First-principles data

When an In atom (bonded to 6 O; 3.95 Å from the defect) at interstitial H (charge +1; as a hydroxyl; nearest metals Zn at 2.5 Å, In at 2.6 Å, In at 2.6 Å, In at 3.3 Å and Zn at 3.4 Å) in a-InGaZnO (In:Ga:Zn = 4:1:1) is calculated with HSE06 on r²SCAN geometries (remark: such values missed their lab check, which had only other elements; a learned potential made the glass; the sign means little, as η is near 1), the C_Q(¹¹⁵In) is -158 MHz.
When an In atom (bonded to 4 O and 1 H; to 5 O without the defect; 1.90 Å from the defect) at an O vacancy holding one H (charge -1; as H on metal; the missing O was bonded to 2 In and 1 Ga; nearest metals Ga at 1.8 Å, In at 2.0 Å, In at 2.4 Å, In at 3.4 Å and In at 3.5 Å) in amorphous In-Ga oxide (In:Ga = 2:1) is calculated with LAK on r²SCAN geometries (remark: such values missed their lab check, which had only other elements; a learned potential made the glass; it may ionize in a larger cell; metals trap two of the electrons, and in HSE06 such forms are almost never as stable as charge +1; includes a lasting rearrangement of the glass), the C_Q(¹¹⁵In) is 277 MHz.
When an In atom (bonded to 6 O; 2.53 Å from the defect) at interstitial H (charge -1; as a hydroxyl; nearest metals Ga at 2.4 Å, In at 2.5 Å, In at 2.8 Å, In at 3.0 Å and In at 3.6 Å) in a-InGaZnO (In:Ga:Zn = 3:2:1) is calculated with HSE06 on r²SCAN geometries (remark: such values missed their lab check, which had only other elements; a learned potential made the glass; it may ionize in a larger cell; metals trap two of the electrons, and in HSE06 such forms are almost never as stable as charge +1), the C_Q(¹¹⁵In) is 126 MHz.
We ran HSE06 on r²SCAN geometries on an In atom (bonded to 6 O; to 5 O without the defect; 3.80 Å from the defect) at an O vacancy (charge +2; the missing O was bonded to 1 In, 1 Ga and 1 Zn; nearest metals Zn at 1.7 Å, Ga at 1.9 Å, In at 2.3 Å, Ga at 3.5 Å and Ga at 3.8 Å) in a-InGaZnO (In:Ga:Zn = 2:3:1) (remark: such values missed their lab check, which had only other elements; a learned potential made the glass) and found that its C_Q(¹¹⁵In) is -154 MHz.
When an In atom (with a share of the trapped electrons; neighbours O at 2.15, 2.17 and 2.31 Å; nearest metal In at 2.99 Å; 1.66 Å from the defect) at an O vacancy with one H 2.5 Å away (charge -1; as H on metal; the missing O was bonded to 3 In; the metals nearest to the vacant site are In at 1.7 Å, In at 2.0 Å, In at 2.5 Å, In at 3.3 Å and In at 4.0 Å) in amorphous In2O3 is calculated with r2SCAN (remark: such values missed their lab check, which had only other elements; a learned potential made the glass; it may ionize in a larger cell; metals trap two of the electrons, and in HSE06 such forms are almost never as stable as charge +1), the C_Q(¹¹⁵In) is -288 MHz and the quadrupolar asymmetry parameter ηQ is 0.72.
When an In atom (bonded to 5 O; 3.90 Å from the defect) at an O vacancy (charge +2; the missing O was bonded to 2 In and 1 Zn; nearest metals Zn at 2.1 Å, In at 2.5 Å, In at 2.5 Å, Zn at 2.6 Å and In at 3.4 Å) in In-Zn-O in the amorphous phase (In:Zn at. ratio 5:1) is calculated with HSE06 on r²SCAN geometries (remark: such values missed their lab check, which had only other elements; a learned potential made the glass), the C_Q(¹¹⁵In) is 259 MHz.
We ran r2SCAN on an In atom (bonded to 5 O at 2.09 to 2.20 Å) in InGaZnO4 quenched into the amorphous state at 3 K ps⁻¹ (defect-free, quenched sample 6) (remark: such values missed their lab check, which had only other elements; a learned potential made the glass) and found that its C_Q(¹¹⁵In) is 296 MHz and its quadrupolar asymmetry parameter ηQ is 0.32.
When an In atom (bonded to 5 O; 3.39 Å from the defect) at an O vacancy with one H 3.6 Å away (charge -1; as H on metal; the missing O was bonded to 1 In and 3 Zn; the metals nearest to the vacant site are In at 2.0 Å, Zn at 2.1 Å, In at 2.4 Å, In at 2.6 Å and Zn at 3.1 Å) in In-Zn-O in the amorphous phase (In:Zn at. ratio 1:1) is calculated with HSE06 on r²SCAN geometries (remark: such values missed their lab check, which had only other elements; a learned potential made the glass; it may ionize in a larger cell; metals trap two of the electrons, and in HSE06 such forms are almost never as stable as charge +1), the C_Q(¹¹⁵In) is 255 MHz.
When an In atom (with a share of the trapped electrons; neighbours O at 2.13, 2.20 and 2.30 Å; nearest metal In at 2.93 Å; 3.19 Å from the defect) at interstitial H (charge -1; as a hydroxyl; nearest metals Ga at 2.6 Å, Ga at 2.7 Å, In at 2.7 Å, In at 2.8 Å and In at 3.2 Å) in a-InGaZnO (In:Ga:Zn = 3:1:1) is calculated with HSE06 on r²SCAN geometries (remark: such values missed their lab check, which had only other elements; a learned potential made the glass; metals trap two of the electrons, and in HSE06 such forms are almost never as stable as charge +1), the C_Q(¹¹⁵In) is -445 MHz and the quadrupolar asymmetry parameter ηQ is 0.28.
When an In atom (bonded to 5 O at 2.11 to 2.18 Å) in amorphous In-Ga oxide (In:Ga = 1:2) (defect-free, quenched sample 8) is calculated with r2SCAN (remark: such values missed their lab check, which had only other elements; a learned potential made the glass), the C_Q(¹¹⁵In) is 261 MHz and the quadrupolar asymmetry parameter ηQ is 0.54.
We ran r2SCAN on an In atom (bonded to 5 O at 2.05 to 2.27 Å) in a-InGaZnO (In:Ga:Zn = 10:1:1) (defect-free, quenched sample 5) (remark: such values missed their lab check, which had only other elements; a learned potential made the glass) and found that its C_Q(¹¹⁵In) is -169 MHz and its quadrupolar asymmetry parameter ηQ is 0.22.
When an In atom (bonded to 6 O; 3.54 Å from the defect) at an O vacancy with one H 3.6 Å away (charge -1; as H on metal; the missing O was bonded to 2 In and 2 Zn; the metals nearest to the vacant site are In at 1.8 Å, In at 2.1 Å, Zn at 2.3 Å, Zn at 2.4 Å and In at 3.5 Å) in a-InGaZnO (In:Ga:Zn = 1:1:4) is calculated with LAK on r²SCAN geometries (remark: such values missed their lab check, which had only other elements; a learned potential made the glass; it may ionize in a larger cell; metals trap two of the electrons, and in HSE06 such forms are almost never as stable as charge +1; the sign means little, as η is near 1), the C_Q(¹¹⁵In) is -191 MHz.